compound  symmetry  system  method  remark  result
wurtzite aluminium nitride  P63mc, no. 186  P substituting for N (PN), charge +3, spin 1/2, about C1 symmetry  r²SCAN on HSE06 geometries  a lower, rearranged state exists  net unpaired spin on all aluminum atoms combined 0.14 electrons; net unpaired spin on all nitrogen atoms combined 0.36 electrons; net unpaired spin on all phosphorus atoms combined 0.50 electrons
corundum (aluminium oxide)  -  interstitial C (C_i), charge +3, spin 1/2, about C1 symmetry  DD-PBE0 on HSE06 geometries  a lower, rearranged state exists  net unpaired spin on all aluminum atoms combined 0.02 electrons; net unpaired spin on all carbon atoms combined 0.66 electrons; net unpaired spin on all oxygen atoms combined 0.32 electrons